First-principles data

crystal; space group; case; functional; result; measured
Mn2O4Zn; I41/amd; ion: Li, by: interstitial, directions: 1; HSE06 (on a learned potential's structures, which DFT didn't relax again where its forces were small, with any size correction from that potential's own relaxations, and in HSE06's lattice); HSE06 migration barrier of interstitial Li along the lowest-energy path 0.053 eV; -
IrRu (0001) surface; P-6m2; -; RPBE; DFT-RPBE adsorption energy E_ads of N -0.62 eV; -
L12 Al3Ti; -; -; r2SCAN+rVV10; "mass density 3.47 g/cm3; cohesion energy 4.44 eV per atom; total DOS at the Fermi energy 0.551 per eV per atom"; Al3Ti (I4/mmm): density 3.4 g/cm³
Lu2MoO6; C2/c; -; DFT-r2SCAN; "elastic shear modulus 58 GPa; Young's modulus (Y) 152 GPa"; -
orthorhombic Ba2O4Si (011) surface; -; -; DFT-r2SCAN; specific surface energy 0.84 J m-2; -
Cr4GaS8 (100) surface; F-43m; -; DFT-r2SCAN; non-dissociative CH4 adsorption energy with the r2SCAN functional -0.08 eV; -
Sm3ErO6; R-3; -; DFT-r2SCAN; "hole polaron level depth (ε_pol − E_VBM) 1.27 eV; E_ST(h⁺) 0.475 eV"; -
A15 Nb3Si; Pm-3n; dilute solid solution of tin; DFT-PBEsol; "Sn solution enthalpy -1.05 eV; dissolution energy of tin at saturation -0.20 eV; change in supercell volume due to one Sn atom 8.4 Å^3"; -
GdScO2; R-3m; interstitial F; DFT-r2SCAN; change in total magnetization of the cell upon insertion of one F atom 1 μ_B; -
Nb9RhS20; P-1; -; r2SCAN+rVV10; volume per atom 19.6 A^3/atom; -
Ca8Fe8La8Mn7O48Si; P1; -; r2SCAN+U; bulk elastic modulus 188 GPa; -
GaBi; P4/nmm; (001) surface; r2SCAN+rVV10; vacuum work function 4.25 eV; -
La7Ru3 (010) surface; Pnma; -; r2SCAN+rVV10; vacuum work function 2.66 eV; -
CdPd6Ta (001) surface; P4/mmm; -; RPA, on RPBE's structures; "RPA adsorption energy of H -0.26 eV; CO adsorption energy E_ads calculated within the random-phase approximation (RPA) -0.88 eV; RPA adsorption energy of H relative to that of CO 0.62 eV"; -
Ag3Ca4Sn; Pm; -; DFT-r2SCAN; total magnetic moment per atom 0.00 μB/atom; -
AgBaIn2Sn (103) surface; I4mm; -; DFT-r2SCAN; specific surface energy 0.65 J m-2; -